First-principles data

When Zn<sub>4</sub>Al (No. 166) is calculated with HSEsol, the theoretical VBM–CBM gap is 0.00 eV.

We ran HSE06 hybrid DFT on SnLaBiPbO<sub>6</sub> (No. 146) and found that its theoretical VBM–CBM gap is 2.78 eV.

When Ti<sub>4</sub>SnC<sub>2</sub>Se (11-20) (No. 187) (thickness t = 8.0 Å) is calculated with r2SCAN+rVV10, the theoretical VBM–CBM gap is 0.00 eV.

When MnNi<sub>4</sub>Si<sub>2</sub>Ge<sub>4</sub> (No. 121) is calculated with PBEsol+DMFT, the theoretical VBM–CBM gap is 0.00 eV.

We ran HSE06 hybrid DFT on the (110) surface of Co2Ge3O8 (C2/m) (14.7 Å film) and found that its theoretical VBM–CBM gap is 3.42 eV.

We ran r2SCAN meta-GGA on SrAgAlGa5 (P4mm) and found that its theoretical VBM–CBM gap is 0.00 eV.

We ran HSE06 hybrid DFT on ordered CoGa<sub>0.75</sub>Al<sub>0.25</sub> (No. 123) and found that its theoretical VBM–CBM gap is 0.00 eV.

When a slab cut parallel to the (100) plane of VTaC<sub>2</sub> (approximately 13 Å thick, with W on the outermost V sites) is calculated with HSEsol, the theoretical VBM–CBM gap is 0.00 eV.

When the (11-20) surface of YAgS2 (P3m1) (8.0 Å film) is calculated with HISS, the theoretical VBM–CBM gap is 3.81 eV.

We ran HSEsol on Mn<sub>3</sub>ReO<sub>6</sub> (010) (No. 14) (thickness t = 5.2 Å) (remark: not the ground state) and found that its theoretical VBM–CBM gap is 1.43 eV.

When an ultrathin sheet of CdSn<sub>2</sub>I<sub>6</sub> (No. 12) (2-layer) is calculated with r2SCAN+D3(BJ), the theoretical VBM–CBM gap is 2.07 eV.

We ran HSEsol+SOC on Ba<sub>5</sub>ZnCd<sub>5</sub> (No. 38) and found that its theoretical VBM–CBM gap is 0.00 eV.